First-principles data

crystal  system  theory  remark  D(0 K) [eV]
gas-phase dissociation ZrCl3(dmae)⁻ → ZrCl3⁻ + dmae  dmae: 2-dimethylaminoethoxo  ωB97M-V//ωB97X-D3(BJ)  not checked against measurements; a ground state's spin is unsure  5.07
the gas-phase dissociation CoCp(NMe3)⁺ → Co(NMe3) + Cp⁺  -  ωB97M-V//ωB97X-D3(BJ)  not checked against measurements  6.25
the gas-phase dissociation Al(OH)(Me-amd)2⁺ → Al(OH)(Me-amd) + Me-amd⁺ (rearranged)  Me-amd: N,N'-dimethylacetamidinato  ωB97M-V//ωB97X-D3(BJ)  not checked against measurements  6.01
the gas-phase dissociation LaCp2Br⁻ → LaCp2 + Br⁻  -  ωB97M-V//ωB97X-D3(BJ)  not checked against measurements  2.21